Formula; Space group; System; Theory; Remark; Result
HfSnS4; P-3m1; +1.6% biaxial strain in the (0001) plane; optB88-vdW; -; lowest optical phonon at the zone centre (negative if imaginary) 19.22 cm⁻¹
niobium molybdenum sulfide NbMo3S8; Imm2; +1% (001) biaxial strain, out-of-plane dimension fixed; PBE+D3(BJ); -; "energy relative to the unstrained cell 1.314 meV/atom; mean in-plane stress, positive in tension 1.458 GPa"
Al6 As6 Ga1 P1; Cm; -; AM05; -; formation energy -0.42 eV per atom
barium strontium titanium oxide BaSrTi2O6; Cm; -; SevenNet-l3i5 (machine-learned potential); -; volume 12.9 Å³ per atom
Ga2SeS; -; sheet, +3% biaxial strain in its plane; DFT-PBE; -; calculated smallest direct gap 1.562 eV
copper gallium oxide CuGaO2; I4mm; -; DFT (LDA); -; "density of states within about 0.2 eV of the Fermi level 0.473 states/eV per atom; mean Fermi velocity 3.615 10⁵ m/s"
PbZnTe2; R-3m; at 2 GPa; DFT-PBE; -; "density of states within about 0.2 eV of the Fermi level 0.193 states/eV per atom; mean Fermi velocity 5.962 10⁵ m/s"
Ge1 Ir3 Ni1 Si3; Pm; -; DFT-r2SCAN; -; "density 11.63 g/cm³; mean distance to the nearest neighbour 2.402 Å; lattice constant a 5.422 Å; lattice constant b 3.398 Å; lattice constant c 6.141 Å; β of the conventional cell 90.22 °"
rubidium tin sulfide Rb4SnS4; P-43m; using the Cs4SnS4 cell parameters; DFT (LDA); -; "Poisson's ratio (Hill average) 0.263; longitudinal speed of sound in a polycrystal 2.477 km/s; transverse speed of sound in a polycrystal 1.406 km/s; elastic Debye temperature 143.3 K"
Bi1 Ge1 Sb3 Te7; P3m1; -0.8% axial strain in the [1-100] direction; GLLB-SC; -; calculated band gap 0.41 eV
indium telluride InTe; -; two-dimensional crystal, using the InSe cell parameters; DFT-PBE; -; electron affinity 3.78 eV
W-Mo-Al compound WMoAl10; P312; -; PET-OMat-S (machine-learned potential); -; "shear modulus (Hill average) 100.8 GPa; Young's modulus (Hill average) 244.7 GPa; elastic constant C11 258.4 GPa; elastic constant C12 73.92 GPa; elastic constant C13 81.63 GPa; elastic constant C33 296.5 GPa"
GeBi3SbTe7; P3m1; +2.4% biaxial strain in the (0001) plane; DFT (LDA); doubtful: the gap is so narrow that the bands may be inverted; hole mass (harmonic mean over directions) 0.096 m_e
barium strontium hafnium oxide BaSrHf2O6; P4/mmm; -; DFT (LDA); -; volume 13.7 Å³ per atom
InGaO3; R3c; +1.5% biaxial strain in the (0001) plane; DFT-PBEsol; -; "lowest optical phonon at the zone centre (negative if imaginary) 130.8 cm⁻¹; mean electronic relative permittivity 4.937; long-wavelength refractive index (mean over directions) 2.222"
manganese platinum arsenide MnPtAs; F-43m; -; DFT-r2SCAN; -; lowest optical phonon at the zone centre (negative if imaginary) 156.8 cm⁻¹